Calculated properties

With r²SCAN, we obtain for orthorhombic La2AlGe2 [Cmcm, No. 63] (remark: the magnetic order is undecided) a largest local moment of 0.20 Bohr magnetons, a magnetisation μ0M of 0.06 T, an absolute value of the spin polarization at EF of 11 % and a magnetic energy difference ΔE = E_other − EFM (lowest-energy other order) of 3 meV per magnetic atom.
With r2SCAN+U, we obtain for cubic Lu3Ga3Cr2O12 [Ia-3d, No. 230] a crystallographic density Dx of 7.58 g/cm³ and a ΔE vs. competing phases of -13 meV per atom.
With r2SCAN+rVV10, we obtain for ClO2F [P1] a total magnetic moment per atom of 0.0 μB/atom.
With r²SCAN, we obtain for tetragonal Fe8N7 [P-42m, No. 111] a total magnetic moment per atom of 0.0 μB/atom.